First-principles data

r2SCAN run on Ag₂GaS₄Sb (space group Pmn2₁, No. 31), for T = 300 K finished: median mean free path Λ of thermal energy carriers = 31 nm, median velocity of the phonons responsible for heat conduction = 1.6 km s⁻¹, τ_median of heat-conducting phonons = 16 ps